| compound | space group | case | functional | remark | result | experimental value |
|---|---|---|---|---|---|---|
| cubic CdTe | - | P_{i} | r²SCAN+rVV10 with HSE06 band edges | a lower state may be missing; spin-orbit coupling matters here, and is left out | ε(+1/0) − E_v 0.85 eV; donor ionization energy (+1/0) 0.72 eV; acceptor ionization energy (0/-1) 1.11 eV; E_c − ε(0/-1) 0.46 eV | - |
| 4H-SiC | - | Si_{C}-H_{i} pair, on the hexagonal site of C, net spin 0 μB at charge +1 and 1 μB at charge 0, in a metastable form at charge +1 | HISS | one charge is never the lowest (negative U); this method missed its lab check | ε(+1/0) − E_v 2.33 eV; donor ionization energy (+1/0) 1.35 eV | - |
| HfZrO4 | No. 2 | Pd_{i}, an ordered alloy | r²SCAN with HSE06 band edges | a lower state may be missing; less sure for a partly filled d or f shell; a charge may not be stable; the carriers may be the host's own; the host's gap may be too narrow | ε(-2/-3) − E_v 5.37 eV; E_c − ε(-2/-3) 0.01 eV | - |
| zinc-blende SiGe | F-43m | vacancy of Ge next to a vacancy of Ge, an ordered alloy, net spin 0 μB at charge 0 and 1 μB at charge -1 | HISS | the same atoms are lower as another defect; the spin is unsure; may be a broken-symmetry spin state; this method missed its lab check | acceptor ionization energy (0/-1) 0.65 eV; E_c − ε(0/-1) 0.70 eV | - |
| rutile SnO2 | - | Be_{Sn} | DD-RSH-CAM | the host's gap may be too wide | ε(+2/+1) − E_v 1.66 eV; E_c − ε(+2/+1) 2.48 eV | - |
| beta-Si3N4 | - | P_{Si} | DD-RSH-CAM | an unsure finite-size correction; the carriers may be the host's own; a charge may not be stable; this method missed its lab check | ε(-3/-5) − E_v 6.47 eV; E_c − ε(-3/-5) 0.40 eV | - |
| normal spinel MgAl2O4 | - | Pt_{Mg} | G0W0 from r²SCAN + r²SCAN relaxation energies | spin-orbit coupling matters here, and is left out; less sure for a partly filled d or f shell; the host's gap may be too narrow; not converged with the cell's size; not checked against measurements | ε(-1/-2) − E_v 5.61 eV | - |
| monoclinic ZrO2 | P21/c | Pt on Zr's site, net spin 1 μB at charge -1 and 0 μB at charge -2, in a metastable form at charge -1 | DFT-r2SCAN | one charge is never the lowest (negative U); this method missed its lab check | ε(-1/-2) − E_v 1.63 eV; E_c − ε(-1/-2) 2.52 eV | - |
| InAl3As4 | No. 215 | Co_{i}, an ordered alloy | G0W0 from r²SCAN + r²SCAN relaxation energies | a lower state may be missing; less sure for a partly filled d or f shell; not converged with the cell's size; not checked against measurements | acceptor ionization energy (0/-1) 2.13 eV | - |
| rock-salt PbS | - | W_{Pb} | r²SCAN+rVV10 with HSE06 band edges | spin-orbit coupling matters here, and is left out; less sure for a partly filled d or f shell; a charge may not be stable; this method missed its lab check | ε(+4/+3) − E_v 0.38 eV; E_c − ε(+4/+3) 0.43 eV; ε(+3/+2) − E_v 0.44 eV; E_c − ε(+3/+2) 0.37 eV | - |
| HfO2 | No. 29 | Mg_{Hf}, net spin 1 μB at charge +1 and 0 μB at charge 0, in a metastable form at charge 0 | DFT-r2SCAN | the same atoms are lower as another defect; this method missed its lab check | ε(+1/0) − E_v 0.23 eV; donor ionization energy (+1/0) 4.71 eV | - |
| single Ag interstitial in a-C:H with 36% H content | - | mean over cells' lowest sites | DFT-r2SCAN | not checked against measurements; the glass is a bond-switching model; charge or spin leaves the guest in some cells | ε(+1/0) − E_v 1.00 eV; acceptor ionization energy (0/-1) 2.04 eV | - |
| Mg3CdTe4 | No. 215 | As_{i}, an ordered alloy | DD-RSH-CAM | a lower state may be missing; spin-orbit coupling matters here, and is left out; this method missed its lab check | ε(+1/-1) − E_v 1.72 eV; E_c − ε(+1/-1) 1.64 eV | - |
| orthorhombic Sb2Se3 | No. 62 | Au_{Sb}, on the 4c site with 6 Se neighbours at a mean 2.95 Å | r²SCAN+rVV10 with HSE06 band edges | spin-orbit coupling matters here, and is left out; less sure for a partly filled d or f shell; a charge may not be stable | ε(+4/0) − E_v 0.15 eV; E_c − ε(+4/0) 1.26 eV; acceptor ionization energy (0/-1) 0.65 eV; E_c − ε(0/-1) 0.76 eV; ε(-1/-2) − E_v 0.74 eV; E_c − ε(-1/-2) 0.67 eV | - |
| wurtzite AlN | No. 186 | Zn_{Al}-V_{Al} pair, net spin 2 μB at charge 0 and 3 μB at charge -1 | DD-r²SCAN | the spin is unsure; may be a broken-symmetry spin state | acceptor ionization energy (0/-1) 2.17 eV; E_c − ε(0/-1) 4.48 eV | - |
| Bi3SbTe6 | No. 166 | F_{i}, an ordered alloy | DFT-HSE06 | a lower state may be missing; spin-orbit coupling matters here, and is left out; this method missed its lab check | ε(+1/-1) − E_v 0.15 eV; E_c − ε(+1/-1) 0.57 eV | - |
| zircon (ZrSiO4) | - | Ru_{Si} | DD-RSH-CAM | less sure for a partly filled d or f shell | ε(+2/+1) − E_v 2.01 eV; E_c − ε(+2/+1) 5.99 eV; ε(+1/0) − E_v 3.10 eV; donor ionization energy (+1/0) 4.89 eV; acceptor ionization energy (0/-1) 4.43 eV; E_c − ε(0/-1) 3.57 eV | - |
| diamond cubic Si | - | Zn_{Si} | DD-RSH-CAM | may be too deep; a charge may not be stable | ε(-1/-2) − E_v 0.85 eV; E_c − ε(-1/-2) 0.24 eV | Si (Fd-3m): defect level above the valence band = 0.32 eV (for Zn, double acceptor, 0/-, substitutional), defect level below the conduction band = 0.55 eV (for Zn, acceptor, second (upper) level, -/2-) |
| rhenium adatom on a free-standing trigonal-prismatic (2H) MoS2 monolayer | - | - | dielectric-dependent range-separated hybrid r²SCAN | the same atoms are lower as another defect; such values missed their lab check | acceptor ionization energy (0/-1) 2.11 eV; E_c − ε(0/-1) 0.65 eV; charge-state transition energy E(0/-1) on the absolute vacuum scale -4.55 eV | - |
| rock-salt MgO | - | Au_{Mg}, net spin 0 μB at charge +3 and 1 μB at charge +2 | DFT-r2SCAN | this method missed its lab check | ε(+3/+2) − E_v 0.05 eV; E_c − ε(+3/+2) 5.64 eV | - |
| GaAl7N8 | Cm | interstitial Ar, an ordered alloy | DD-RSH-CAM | the carriers may be the host's own; a lower state may be missing; the guest may have taken a host atom's site; this method missed its lab check | ε(+4/+3) − E_v 0.62 eV; E_c − ε(+4/+3) 5.37 eV | - |
| YAG (Y3Al5O12) | Ia-3d | Fe on Y's site | r²SCAN with HSE06 band edges | less sure for a partly filled d or f shell; a charge may not be stable; the carriers may be the host's own; the host's gap may be too narrow; this method missed its lab check | ε(-1/-2) − E_v 5.96 eV; E_c − ε(-1/-2) 0.29 eV | - |
| gamma-InSe | R3m | interstitial Cr | DD-RSH-CAM | a lower state may be missing; less sure for a partly filled d or f shell; this method missed its lab check | ε(+2/+1) − E_v 0.71 eV; E_c − ε(+2/+1) 0.74 eV | - |
| alpha-TeO2 | - | substitutional vanadium impurity at the tellurium site | r²SCAN with HSE06 band edges | less sure for a partly filled d or f shell; the host's gap may be too narrow; this method missed its lab check | ε(+1/0) − E_v 2.23 eV; donor ionization energy (+1/0) 1.93 eV; acceptor ionization energy (0/-1) 2.65 eV; E_c − ε(0/-1) 1.51 eV | - |